Simulation summary

* monoclinic hafnium oxide (P21/c, no. 14), C substituting for O complexed with La substituting for Hf, charge 0, spin 1/2, on the O site with 4 Hf at a mean 2.20 Å, about C1 symmetry, nucleus: Hf with 6 O at 2.00 to 2.35 Å and 1 C at 2.13 Å, 2.13 Å from the atom with the most spin: HSE06 (remark: the isotropic part lacks core polarization) isotropic hyperfine coupling constant of ¹⁷⁷Hf -15.3 MHz, ¹⁷⁷Hf dipolar HFC A_dip (A∥ = A_iso + 2A_dip) 1.04 MHz